Formula  Symmetry  Theory  Result
FeMnSi$_{4}$  #123  PBEsol  unit cell dimension a 2.701 Å; unit cell dimension c 10.22 Å; D$_{calc}$ 4.967 g/cm³; ⟨d$_{NN}$⟩ 2.349 Å
In$_{2}$Ce$_{2}$La  #44  PBEsol  magnetic moment 0.26 μ_B/atom